Calculated properties

Calculations on Li4RhH4 in I4/m with SevenNet-0 (machine-learned potential) (remark: doubtful: it relaxed to a cell whose proportions differ from the given one's by over 8%) yield a formation enthalpy of -0.45 eV per atom.
With LDA, we obtain for the (11-20) surface of lithium bismuthate in R-3c (10.9 Å thick) (remark: doubtful: it includes the strain energy of another functional's geometry) a surface formation energy of 1.33 J/m2.
Calculations on Ga2AlAs3 in Cm with LDA yield a calculated maximum bandgap in the neighbourhood of the Fermi energy of 0.436 eV and a calculated gap between the highest occupied and lowest unoccupied levels of 0.436 eV.
With r2SCAN0, we obtain for Mg5ZnO6 in C2/m a calculated maximum bandgap in the neighbourhood of the Fermi energy of 6.500 eV and a calculated gap between the highest occupied and lowest unoccupied levels of 6.500 eV.
Calculations on the (110) surface of B2 rubidium iodide (12.3 Å thick) with PBEsol+D3 yield a surface formation energy of 0.27 J/m2.
Calculations on a (110)-oriented film of nickel monoaluminide (approx. thickness 14 Å, Fe instead of the outermost Al) with LDA yield a total magnetic moment per atom of 0.51 μB/atom.
Calculations on the (11-20) surface of L11 CuNi in R-3m (6.2 Å thick) with GGA-PBE yield a DOS within ~0.2 eV of EF of 1.236 states/eV per atom.
Calculations on Fe4CoNi3 in Cmmm with PET-OMat-S (machine-learned potential) yield a K0 of 160 GPa.
With GGA-PBE, we obtain for In substituting for Si (next to 5 Ge, 1 Mo and 4 W) in MoW3Ge4Si4 in I4mm (25% In) a DOS within ~0.4 eV of EF of 0.281 states/eV per atom.
Calculations on the (110) surface of ScTaRu2 in Fm-3m (6.7 Å thick) with PET-MAD-S 1.6 (machine-learned potential) yield a surface formation energy of 2.61 J/m2.
With PET-MAD-S 1.6 (machine-learned potential), we obtain for PtAuBiSn in P3m1 (remark: doubtful: the cell and its end members may not have kept one structure) a mixing energy relative to Pt2BiSn and Au2BiSn in the P-6m2 structure of -24.46 meV/atom.
With PET-OMat-S (machine-learned potential), we obtain for a 2D sheet of W3TeS5 (remark: doubtful: the cell and its end members may not have kept one structure) an enthalpy of mixing from the two-dimensional end members WTe2 and WS2 of the same structure type of 5.69 meV/atom.
With GGA-PBE, we obtain for a neutral selenium-on-sulfur antisite (Se_S) in Pb2SSe in R-3m (supercell of 28 atoms) a mean outward relaxation of the nearest neighbours around the defect of 0.057 Å and a maximum atomic displacement in the host lattice of 0.058 Å.
Calculations on the (11-20) surface of lithium gallium telluride in R3m (6.5 Å thick) with RPBE (remark: doubtful: it includes the strain energy of another functional's geometry) yield a surface formation energy of 0.13 J/m2.
Calculations on Cd4P6ICl in C2 with GGA-PBEsol yield an average distance from I to its 4 nearest neighbors of 3.068 Å and an average distance from Cl to its 4 nearest neighbors of 3.070 Å.
With HSE06, we obtain for phosphorus at the oxygen position (P_O) (next to 1 Ge, 1 Si and 1 Sn) in Sn2SiGeO8 in Immm (1/16 substitution) a calculated maximum bandgap in the neighbourhood of the Fermi energy of 1.484 eV, a calculated gap between the highest occupied and lowest unoccupied levels of 1.484 eV, a M_tot per cell of 1 μB and a maximum spin magnetic moment on a single atom of 0.427 μB.
Calculations on a neutral H vacancy in epsilon-HfH2 in I4/mmm (48-atom cell, H-rich) with rSCAN (remark: doubtful: it includes the strain energy of another functional's geometry) yield a ΔEf of 0.68 eV.
With GGA-PBE, we obtain for antimony at the tellurium position (Sb_Te) in rock-salt strontium telluride in Fm-3m (1/16 substitution) an a of 6.719 Å, a mean dopant-site bond length (CN = 6) of 3.349 Å and a relative change in volume per atom of 0.038 %.
With revPBE+D3(BJ), we obtain for Ca3CTe in Pm-3m a formation enthalpy of -0.71 eV per atom.
Calculations on Au substituting for Pd in kotulskite (PdTe) in P63/mmc (1 in 16) with GGA-PBEsol yield a substitution energy E_sub of 0.86 eV.
With LDA, we obtain for Br substituting for S (site 1 of 4) in Hf3ZrS8 in C2/m (12.5% Br) (remark: doubtful) a M_tot per cell of 0.144 μB and a maximum spin magnetic moment on a single atom of 0.025 μB.
With GGA-PBE, we obtain for the (001) surface of monoclinic hafnia in P21/c (5.2 Å thick) an ionization potential of 7.06 eV.
Calculations on neutral interstitial hydrogen (H_i) in WMo3Se5Te3 in P3m1 (relative to the pure elements, supercell of 36 atoms) with SevenNet-0 (machine-learned potential) (remark: doubtful: it includes the strain energy of another functional's geometry) yield a ΔEf of 0.64 eV.
With GGA-PBE, we obtain for TaNb3AsP3 in Cm (remark: doubtful) a DOS within ~0.2 eV of EF of 0.145 states/eV per atom.